First-principles data

Compound & Symmetry & Method & Result \\
\hline
orthorhombic Ca$_{2}$Cu$_{2}$Rh & Immm, orthorhombic & DFT-r2SCAN & compression modulus 70 GPa \\
tetragonal AsCa$_{2}$Pt$_{4}$Si$_{3}$ & P$\bar{4}$m2, tetragonal & DFT-r2SCAN & optical reflectivity R at 450 nm 50 %; optical reflectivity R at 550 nm 56 %; optical reflectivity R at 633 nm 64 %; optical reflectivity R at 650 nm 65 % \\
tetragonal AlGaTe$_{4}$Zn & I$\bar{4}$, tetragonal & DFT-HSE06 & calculated E$_{gap}$ 1.8 eV \\
Ca3Pt3Zn & Cmcm & DFT-r2SCAN & ΔH$_{f}$ -0.9 eV/atom \\
tetragonal AsCrO$_{4}$ & I4$_{1}$md, tetragonal & r2SCAN+U & shortest As–O bond length 1.77 Å; shortest Cr–O bond length 1.93 Å \\
trigonal AgCl$_{6}$PdRb & P312, trigonal & r2SCAN+rVV10 & conduction-band density-of-states effective mass 9.0 m₀; CB effective density of states at 300 K 6.7e+20 cm^-3; energy separation to the next conduction band 0.06 eV; hole eff. mass 21 m₀; m$_{h}$* (DOS) 23 m₀; effective density of states in the valence band at 300 K 2.8e+21 cm^-3 \\
PdAu6Zn8 & R-3 & DFT-r2SCAN & shortest Au–Zn bond length 2.55 Å; shortest Pd–Au bond length 2.81 Å \\
triclinic AuCaF$_{5}$ & P$\bar{1}$, triclinic & DFT-r2SCAN & bulk-to-shear modulus ratio 1.86; v$_{l}$ 2.89 km s⁻¹; shear wave velocity 1.62 km s⁻¹; average elastic wave velocity v$_{m}$ 1.80 km s⁻¹; θ$_{Debye}$ 209 K; glass limit of κ$_{lat}$ 0.52 W/m·K \\